Crystal & Symmetry & Theory & Mean atomic volume [Å³/atom] \\
\hline
Si4Zr5 & R-3m & r²SCAN & 20.3 \\
In2OSr6 & Fm-3m & WC & 32.6 \\